DFT results

CdZnO2 (space group R-3m), on the lattice of MgZnO2 by r2SCAN meta-GGA -> hole mass (harmonic mean over directions) 0.689 m_e